According to GGA-PBEsol, Cr2ThGe2 in I4/mmm has a G of 36 GPa and a Young's modulus E of 99 GPa.

At the r²SCAN level, Zn2Ru2O5 in P-1 shows a ΔEf of -1.09 eV per atom.

According to r²SCAN, Ir2SiO6 in P21 has a volume of 11.0 Å³/atom.

According to r²SCAN0, AlYB2O6 in C2/c has a calculated minimum direct band gap of 9.07 eV, a density ρ of 4.58 g cm⁻³ and a decomposition energy (negative if stable) of 47 meV/atom.

At the r²SCAN+rVV10 level, SnAlInO4 in P21/c shows a density ρ of 5.99 g cm⁻³, a decomposition energy (negative if stable) of 106 meV/atom and a cohesive energy Ec of 5.23 eV per atom.

At the r²SCAN level, CuNi2Li6N3 in P-3m1 shows a magnetic moment per atom of 0.00 μB per atom.

At the r²SCAN+rVV10 level, the (120) surface of clinoenstatite (MgSiO3) in P21/c shows a surface energy σ of 1.54 J m⁻².

According to r²SCAN, the (311) surface of Cs2SnGeCl6 in Fm-3m has a surface energy σ of 0.11 J m⁻².

According to r²SCAN, ZrScYO5 in P1 has a ΔEf of -3.82 eV per atom.

At the r²SCAN+rVV10 level, B2O2S in P21/c shows a volume of 14.5 Å³/atom.

According to r²SCAN, In2Zn3O4 in P-3m1 has a magnetic moment per atom of 0.00 μB per atom.

According to HSE, Ba2Sr2Mn2TaSbO11F in I41 has a calculated minimum direct band gap of 1.60 eV.